Calculated properties

Calculations on TiAl [P3m1] with PET-OMAD-S (machine-learned potential) yield a V/N of 16 A^3/atom.
With SCAN, we obtain for a sheet of Hf2ZrSnSe8 (+1% biaxial strain in its plane) a work function Φ of 6.1 eV.
With DFT (PBEsol), we obtain for 2H-AlN (at 10 GPa) a stiffness matrix element C33 of 379.2 GPa and a stiffness matrix element C44 of 111.7 GPa. In experiments on AlN (hexagonal, P63mc) at ambient pressure, the C33 is 395 GPa (single crystal, 298 K) and the C44 is 118 GPa (single crystal, 298 K).
With DFT (r2SCAN), we obtain for In3P2As [Imm2] a calculated smallest direct gap of 0.685 eV.